Relaxed structures from a DFT study of B on Ga's site at the As core of the perfect 60° dislocation in GaAs (F-43m)

They can include metastable forms and reference structures, such as a clean host or a free molecule. Learned potentials proposed many of the starting structures, and made any amorphous part.

The defect in the dipole's cell (As288BGa287), relaxed in r2SCAN:
576
Lattice="18.9511 -19.7375 -0.8986 22.6495 19.7375 0.508 0 0 16.0337" pbc="T T T"
As 24.823 -0.436 -0.227
As 23.017 -3.715 0.012
Ga 18.332 -2.881 -0.002
Ga 25.322 -2.874 0.015
Ga 23.183 -6.18 0.14
As 16.094 -3.75 0.086
As 20.647 -16.859 0.21
Ga 23.02 -16.026 0.215
As 23.19 -13.563 0.236
Ga 25.564 -12.802 0.234
As 25.613 -10.302 0.222
Ga 20.928 -9.454 0.222
As 20.874 -6.994 0.163
As 27.96 -6.932 0.204
Ga 16.264 -6.189 0.224
As 30.339 -3.439 0.189
Ga 16.123 -16.03 0.27
As 16.274 -13.575 0.329
Ga 18.579 -12.738 0.267
As 18.622 -10.283 0.268
Ga 27.954 -9.455 0.265
Ga 30.301 -5.998 0.271
As 11.029 -0.596 0.252
Ga 14.066 -9.468 0.388
As 14.005 -7.045 0.392
Ga 11.603 -2.963 0.386
As 11.781 -10.275 0.515
Ga 32.881 -2.737 0.494
Ga 9.458 -6.33 0.612
As 7.155 -7.04 0.725
As 9.438 -3.94 0.727
As 40.465 -0.435 0.654
As 33.511 -0.315 0.736
Ga 35.925 0.45 0.695
As 36.46 2.876 0.84
Ga 5.171 -2.855 0.879
Ga 8.173 0.342 0.993
Ga 1.252 0.437 1.028
Ga 32.138 3.976 1.011
Ga 34.442 7.055 0.964
As 5.744 -0.449 1.078
As 8.831 2.748 1.13
As 29.903 3.112 1.147
As 32.131 6.365 1.063
As 11.316 5.998 1.248
Ga 27.562 7.076 1.243
Ga 29.812 10.289 1.165
Ga 11.36 3.45 1.264
Ga 13.65 6.92 1.327
As 13.658 9.442 1.275
As 27.521 9.497 1.259
Ga 16.002 10.271 1.348
Ga 25.33 13.59 1.343
Ga 25.444 3.741 1.414
As 18.403 6.15 1.407
As 25.313 6.187 1.355
Ga 20.709 6.981 1.403
As 20.668 9.443 1.377
Ga 22.972 10.281 1.353
As 23.027 12.738 1.381
As 16.067 12.76 1.353
Ga 18.428 13.559 1.396
As 25.505 16.041 1.42
As 14.423 -0.539 1.546
As 16.248 2.835 1.461
As 23.209 2.858 1.504
Ga 18.552 3.684 1.49
As 18.633 16.024 1.456
Ga 21.012 16.868 1.462
Ga 16.659 0.386 1.661
Ga 23.617 0.418 1.734
As 21.361 -0.446 1.751
As 28.277 -0.359 1.774
As 19.516 -3.718 2.025
Ga 21.794 -2.888 1.986
As 26.606 -3.662 2.063
Ga 14.914 -2.924 2.066
Ga 28.951 -2.774 2.121
Ga 30.273 0.904 2.066
Ga 19.539 -16.024 2.223
Ga 22.043 -12.736 2.241
As 22.095 -10.271 2.228
Ga 24.43 -9.47 2.218
As 17.417 -7.01 2.228
As 24.394 -6.99 2.158
Ga 19.698 -6.172 2.159
Ga 26.719 -6.145 2.184
As 17.203 -16.88 2.259
As 19.712 -13.565 2.262
Ga 15.18 -12.72 2.348
As 29.12 -10.324 2.293
Ga 17.482 -9.456 2.277
As 31.479 -6.888 2.307
As 15.195 -10.284 2.377
Ga 12.853 -6.233 2.403
As 12.717 -3.816 2.375
Ga 10.631 -9.494 2.536
Ga 33.857 -6.121 2.453
As 34.022 -3.635 2.504
As 10.597 -7.092 2.592
Ga 36.462 -2.859 2.567
As 36.991 -0.429 2.683
Ga 39.38 0.422 2.67
Ga 6.067 -6.206 2.757
Ga 8.444 -3.08 2.795
Ga 32.578 0.734 2.785
As 6.149 -3.777 2.861
Ga 35.462 3.8 2.865
As 35.537 6.224 2.948
As 2.292 -0.417 3.045
As 33.172 3.092 2.983
As 9.026 -0.711 3.066
Ga 4.672 0.43 3.074
As 5.21 2.859 3.107
Ga 7.657 3.611 3.134
Ga 30.995 7.125 3.09
As 30.961 9.527 3.147
Ga 28.76 3.905 3.169
As 7.764 6.102 3.159
As 28.718 6.313 3.23
Ga 10.141 6.884 3.232
As 12.667 2.71 3.311
As 24.11 9.455 3.349
Ga 12.488 10.316 3.258
Ga 26.391 10.305 3.28
As 26.421 12.741 3.33
Ga 13.138 0.243 3.438
As 26.597 2.912 3.424
Ga 14.987 3.638 3.424
As 14.878 6.123 3.355
As 21.881 6.158 3.413
Ga 17.206 6.966 3.398
Ga 24.159 7.006 3.363
As 17.179 9.444 3.362
Ga 19.508 10.264 3.381
As 19.573 12.731 3.399
Ga 21.902 13.566 3.396
Ga 24.439 16.89 3.441
As 19.762 2.855 3.52
Ga 22.036 3.701 3.493
As 22.103 16.024 3.46
As 17.885 -0.446 3.717
Ga 20.149 0.407 3.711
Ga 27.044 0.495 3.726
As 24.823 -0.437 3.781
As 23.017 -3.718 4.02
Ga 18.325 -2.88 4.003
Ga 25.322 -2.876 4.023
Ga 23.186 -6.184 4.149
As 16.085 -3.748 4.089
As 20.651 -16.859 4.218
Ga 23.031 -16.029 4.214
As 23.192 -13.562 4.244
As 25.611 -10.284 4.239
Ga 20.93 -9.455 4.231
As 20.875 -6.994 4.171
As 27.961 -6.925 4.215
Ga 16.259 -6.188 4.23
As 30.341 -3.436 4.198
Ga 16.125 -16.032 4.277
As 16.276 -13.577 4.335
Ga 25.557 -12.775 4.26
Ga 18.582 -12.74 4.274
As 18.624 -10.284 4.274
Ga 27.956 -9.446 4.279
Ga 30.303 -5.994 4.281
Ga 14.061 -9.46 4.392
As 13.996 -7.035 4.392
Ga 11.631 -3.002 4.419
As 11.109 -0.631 4.37
As 11.775 -10.263 4.521
Ga 32.885 -2.735 4.503
Ga 9.465 -6.348 4.634
As 7.157 -7.043 4.737
As 40.443 -0.436 4.672
As 33.517 -0.314 4.743
Ga 35.933 0.448 4.702
As 9.458 -3.965 4.761
As 36.463 2.875 4.846
Ga 5.169 -2.854 4.891
Ga 32.138 3.978 5.019
Ga 34.44 7.065 4.971
As 5.722 -0.442 5.087
Ga 8.149 0.334 5.086
Ga 1.215 0.442 5.055
As 8.828 2.745 5.148
As 32.13 6.368 5.071
As 29.904 3.113 5.155
Ga 29.811 10.288 5.175
Ga 11.357 3.454 5.276
As 11.317 6.002 5.259
Ga 13.652 6.923 5.335
Ga 27.561 7.076 5.252
As 13.658 9.445 5.284
As 27.521 9.497 5.268
Ga 25.443 3.741 5.422
As 18.404 6.151 5.416
As 25.313 6.187 5.363
Ga 20.71 6.981 5.412
As 20.668 9.443 5.386
Ga 16.002 10.272 5.357
Ga 22.972 10.281 5.361
As 23.026 12.738 5.391
As 16.066 12.761 5.363
Ga 18.426 13.559 5.406
Ga 25.33 13.589 5.352
As 25.503 16.04 5.432
As 16.25 2.836 5.471
As 23.208 2.857 5.513
Ga 18.553 3.685 5.5
As 18.627 16.024 5.467
Ga 21.003 16.865 5.476
As 14.43 -0.537 5.56
Ga 16.665 0.387 5.677
Ga 23.616 0.417 5.741
As 21.359 -0.445 5.757
As 28.277 -0.358 5.783
As 19.514 -3.717 6.029
Ga 21.792 -2.888 5.992
As 26.606 -3.662 6.072
Ga 14.923 -2.924 6.08
Ga 28.951 -2.773 6.131
Ga 30.274 0.904 6.073
Ga 19.538 -16.024 6.23
Ga 22.043 -12.737 6.25
As 22.095 -10.272 6.238
Ga 24.43 -9.471 6.239
As 17.417 -7.01 6.232
As 24.393 -6.991 6.172
Ga 19.697 -6.172 6.165
Ga 26.719 -6.145 6.196
As 17.203 -16.879 6.268
As 19.712 -13.565 6.271
As 29.12 -10.323 6.303
Ga 17.482 -9.456 6.282
As 31.478 -6.889 6.317
Ga 15.18 -12.719 6.352
As 15.195 -10.283 6.379
Ga 12.86 -6.246 6.421
As 12.735 -3.833 6.407
Ga 33.856 -6.121 6.463
As 34.021 -3.635 6.515
Ga 10.632 -9.494 6.554
As 10.6 -7.092 6.619
Ga 36.461 -2.859 6.58
As 36.989 -0.429 6.698
Ga 39.377 0.422 6.692
Ga 6.071 -6.2 6.766
Ga 8.459 -3.074 6.818
Ga 32.58 0.734 6.79
As 6.159 -3.77 6.87
Ga 35.463 3.798 6.87
As 35.538 6.222 6.949
As 33.173 3.092 6.99
As 2.286 -0.415 7.057
Ga 4.662 0.437 7.086
As 5.208 2.863 7.116
Ga 7.656 3.613 7.149
Ga 30.995 7.125 7.1
As 9.029 -0.707 7.154
Ga 28.76 3.906 7.177
As 7.763 6.103 7.172
As 28.718 6.314 7.239
Ga 10.14 6.885 7.244
As 30.962 9.527 7.158
As 12.664 2.708 7.318
Ga 12.488 10.316 7.268
Ga 26.393 10.308 7.289
As 26.425 12.744 7.339
Ga 13.132 0.238 7.449
As 26.597 2.913 7.432
Ga 14.985 3.636 7.432
As 14.878 6.122 7.363
As 21.881 6.159 7.422
Ga 17.205 6.966 7.407
Ga 24.16 7.007 7.372
As 17.179 9.444 7.371
As 24.112 9.457 7.358
Ga 19.508 10.264 7.39
As 19.573 12.73 7.408
Ga 21.902 13.566 7.405
As 19.763 2.855 7.53
Ga 22.037 3.702 7.502
As 22.102 16.024 7.471
Ga 24.437 16.891 7.452
As 17.893 -0.447 7.728
Ga 20.155 0.408 7.721
Ga 27.044 0.496 7.734
As 24.823 -0.436 7.789
As 23.015 -3.714 8.027
Ga 18.334 -2.881 8.013
Ga 25.321 -2.874 8.031
As 16.097 -3.753 8.099
As 20.645 -16.858 8.228
Ga 23.017 -16.026 8.217
Ga 20.928 -9.455 8.239
As 20.873 -6.994 8.178
As 27.959 -6.932 8.225
Ga 16.266 -6.192 8.238
Ga 23.182 -6.179 8.158
As 30.339 -3.439 8.207
Ga 16.124 -16.03 8.285
As 16.274 -13.574 8.342
As 23.19 -13.563 8.255
Ga 25.564 -12.804 8.287
Ga 18.579 -12.738 8.281
As 18.622 -10.283 8.282
As 25.612 -10.304 8.256
Ga 27.954 -9.456 8.293
Ga 30.3 -5.998 8.291
Ga 14.067 -9.471 8.401
As 14.007 -7.048 8.404
Ga 11.639 -3.003 8.441
As 11.125 -0.63 8.437
As 11.783 -10.279 8.526
Ga 32.881 -2.737 8.512
As 7.161 -7.037 8.747
Ga 9.465 -6.326 8.659
As 40.458 -0.434 8.69
Ga 35.925 0.45 8.712
As 9.455 -3.934 8.803
As 33.511 -0.314 8.752
Ga 5.172 -2.849 8.898
As 36.461 2.876 8.854
Ga 32.138 3.975 9.026
Ga 34.443 7.052 8.977
As 5.723 -0.438 9.092
Ga 1.242 0.439 9.083
As 32.131 6.364 9.079
Ga 8.149 0.33 9.18
As 8.823 2.741 9.161
As 29.903 3.111 9.162
Ga 29.814 10.292 9.185
Ga 11.351 3.449 9.282
As 11.313 5.997 9.268
Ga 13.648 6.918 9.344
Ga 27.562 7.079 9.261
As 13.657 9.44 9.293
As 27.523 9.5 9.278
Ga 25.444 3.743 9.431
As 18.403 6.15 9.425
As 25.314 6.189 9.372
Ga 20.709 6.982 9.422
As 20.668 9.444 9.395
Ga 16.001 10.27 9.366
Ga 22.973 10.283 9.37
As 23.029 12.739 9.399
As 16.066 12.76 9.372
Ga 18.427 13.559 9.416
Ga 25.333 13.593 9.359
As 25.507 16.044 9.441
As 16.247 2.831 9.48
As 23.21 2.859 9.521
Ga 18.551 3.684 9.509
As 18.63 16.024 9.478
Ga 21.009 16.868 9.489
As 14.442 -0.548 9.562
Ga 16.671 0.384 9.687
Ga 23.618 0.419 9.75
As 21.362 -0.444 9.767
As 28.276 -0.359 9.791
As 19.518 -3.718 10.04
Ga 21.795 -2.886 10.002
As 26.605 -3.662 10.08
Ga 14.933 -2.931 10.088
Ga 28.95 -2.774 10.139
Ga 30.272 0.903 10.081
Ga 19.536 -16.02 10.24
As 22.092 -10.272 10.246
Ga 24.426 -9.467 10.243
As 17.419 -7.011 10.243
As 24.391 -6.988 10.178
Ga 19.698 -6.172 10.175
Ga 26.717 -6.145 10.203
As 17.201 -16.878 10.276
As 19.708 -13.562 10.279
Ga 22.039 -12.737 10.259
As 29.116 -10.343 10.314
Ga 17.482 -9.457 10.292
As 31.475 -6.897 10.326
Ga 15.18 -12.722 10.362
As 15.196 -10.287 10.391
Ga 12.87 -6.259 10.431
As 12.749 -3.847 10.416
Ga 33.853 -6.126 10.472
As 34.018 -3.638 10.523
Ga 10.638 -9.516 10.554
As 10.613 -7.118 10.614
Ga 36.458 -2.86 10.588
As 36.983 -0.429 10.705
Ga 39.37 0.424 10.697
Ga 6.076 -6.198 10.777
Ga 32.577 0.733 10.8
As 6.168 -3.763 10.874
Ga 8.449 -3.01 10.861
Ga 35.462 3.797 10.88
As 33.172 3.09 10.999
As 35.538 6.22 10.961
As 2.332 -0.415 11.086
Ga 4.73 0.44 11.121
As 5.188 2.869 11.119
Ga 30.996 7.12 11.107
Ga 7.641 3.526 11.187
Ga 28.76 3.904 11.185
As 7.766 6.042 11.202
As 28.718 6.312 11.247
As 30.964 9.521 11.164
As 12.658 2.692 11.319
Ga 10.131 6.856 11.261
Ga 12.482 10.304 11.277
Ga 26.395 10.312 11.298
As 26.429 12.749 11.347
As 8.958 -0.609 11.357
Ga 13.131 0.231 11.438
As 26.597 2.912 11.44
Ga 14.981 3.628 11.444
As 14.873 6.113 11.371
As 21.883 6.16 11.43
Ga 17.202 6.962 11.416
Ga 24.161 7.009 11.38
As 17.178 9.44 11.379
As 24.114 9.459 11.366
Ga 19.508 10.264 11.399
As 19.575 12.731 11.417
Ga 21.906 13.568 11.414
As 19.765 2.856 11.537
Ga 22.038 3.703 11.51
As 22.112 16.026 11.482
Ga 24.451 16.895 11.468
As 17.896 -0.448 11.738
Ga 20.157 0.408 11.731
Ga 27.044 0.496 11.742
As 24.823 -0.436 11.798
As 23.016 -3.714 12.037
Ga 18.335 -2.881 12.023
Ga 25.321 -2.874 12.04
As 16.099 -3.752 12.112
As 20.642 -16.857 12.237
Ga 23.019 -16.027 12.235
Ga 20.927 -9.455 12.248
As 20.874 -6.994 12.188
As 27.959 -6.932 12.231
Ga 16.267 -6.191 12.249
Ga 23.183 -6.179 12.166
As 30.338 -3.439 12.215
Ga 16.123 -16.03 12.295
As 23.188 -13.562 12.262
Ga 25.559 -12.79 12.277
Ga 18.578 -12.738 12.292
As 18.622 -10.282 12.292
As 25.609 -10.295 12.255
Ga 27.953 -9.455 12.295
Ga 30.299 -5.999 12.297
As 16.273 -13.575 12.353
Ga 14.067 -9.472 12.413
As 14.009 -7.05 12.418
Ga 11.642 -3.006 12.438
As 11.782 -10.278 12.539
Ga 32.88 -2.738 12.52
As 11.145 -0.629 12.459
Ga 9.474 -6.372 12.643
As 40.449 -0.434 12.691
Ga 35.924 0.449 12.72
As 7.161 -7.048 12.752
As 9.475 -3.992 12.766
As 33.51 -0.315 12.761
Ga 5.245 -2.793 12.902
As 36.461 2.875 12.864
Ga 32.138 3.974 13.035
Ga 34.443 7.052 12.988
As 5.977 -0.352 13.1
B 8.128 0.252 13.105
Ga 1.226 0.441 13.077
As 32.131 6.363 13.088
As 8.705 2.416 13.16
As 29.903 3.111 13.171
Ga 29.812 10.282 13.191
Ga 11.3 3.331 13.291
As 11.289 5.926 13.274
Ga 27.561 7.075 13.268
As 13.646 9.418 13.3
As 27.521 9.496 13.285
Ga 25.444 3.742 13.439
As 18.405 6.151 13.433
As 25.313 6.187 13.38
Ga 13.629 6.885 13.351
Ga 20.711 6.985 13.429
As 20.673 9.448 13.402
Ga 15.993 10.258 13.374
Ga 22.978 10.29 13.378
As 16.061 12.751 13.379
As 23.041 12.75 13.406
Ga 18.423 13.555 13.423
Ga 25.349 13.613 13.367
As 25.555 16.072 13.445
As 16.251 2.83 13.487
As 23.209 2.858 13.529
Ga 18.554 3.685 13.516
As 18.627 16.021 13.484
Ga 21.006 16.866 13.493
As 14.435 -0.543 13.574
Ga 16.668 0.381 13.694
As 21.362 -0.444 13.776
As 28.276 -0.359 13.8
Ga 23.618 0.418 13.759
Ga 21.795 -2.886 14.012
As 19.519 -3.718 14.05
As 26.605 -3.662 14.088
Ga 14.928 -2.924 14.097
Ga 28.95 -2.774 14.147
Ga 30.272 0.903 14.091
Ga 19.536 -16.02 14.249
Ga 24.427 -9.467 14.248
As 24.391 -6.988 14.185
Ga 19.699 -6.172 14.185
Ga 26.717 -6.145 14.21
As 17.201 -16.878 14.286
As 19.708 -13.562 14.289
Ga 22.039 -12.737 14.267
As 22.093 -10.272 14.254
As 29.116 -10.342 14.315
Ga 17.482 -9.456 14.302
As 17.419 -7.01 14.254
As 31.476 -6.897 14.332
Ga 15.18 -12.722 14.373
As 15.196 -10.287 14.402
Ga 12.865 -6.251 14.439
As 12.741 -3.838 14.425
Ga 33.853 -6.126 14.478
As 34.019 -3.638 14.53
Ga 10.636 -9.509 14.567
As 10.608 -7.109 14.627
Ga 36.458 -2.86 14.594
As 36.983 -0.428 14.713
Ga 39.371 0.423 14.703
Ga 6.064 -6.21 14.776
Ga 8.437 -3.074 14.777
Ga 32.577 0.733 14.81
As 6.149 -3.781 14.882
As 8.909 -0.663 14.896
Ga 35.462 3.797 14.889
As 2.349 -0.416 15.048
As 33.172 3.091 15.008
As 35.538 6.22 14.972
Ga 4.752 0.437 15.08
As 5.192 2.869 15.142
Ga 7.643 3.533 15.128
Ga 30.995 7.121 15.116
Ga 28.76 3.904 15.193
As 7.766 6.048 15.165
Ga 10.133 6.858 15.248
As 30.963 9.523 15.173
As 12.667 2.695 15.336
As 28.718 6.312 15.255
Ga 12.483 10.305 15.282
Ga 26.39 10.305 15.305
As 26.597 2.912 15.449
Ga 14.985 3.634 15.444
As 14.875 6.117 15.379
As 21.881 6.158 15.438
Ga 17.203 6.964 15.422
Ga 24.159 7.006 15.388
As 17.179 9.442 15.387
As 24.11 9.456 15.374
Ga 19.509 10.265 15.405
As 19.576 12.731 15.423
As 26.42 12.74 15.354
Ga 21.907 13.569 15.418
Ga 13.131 0.233 15.461
As 19.764 2.855 15.546
Ga 22.037 3.702 15.518
As 22.116 16.027 15.482
Ga 24.457 16.896 15.455
As 17.893 -0.447 15.745
Ga 20.155 0.407 15.739
Ga 27.044 0.495 15.751
